Simulation summary

Compound & Theory & Band offset VBM(Hg0.125Zn0.8125Mg0.0625Te) − VBM(Al0.75Ga0.25Sb) [eV] & Calculated energy gap of Hg0.125Zn0.8125Mg0.0625Te [eV] & Calculated energy gap of Al0.75Ga0.25Sb [eV] \\
\hline
Hg0.125Zn0.8125Mg0.0625Te/AlGaSb (75% Al) interface, strained to GaSb (110) & HSE06 + SOC & -0.434 & 1.62 & 1.34 \\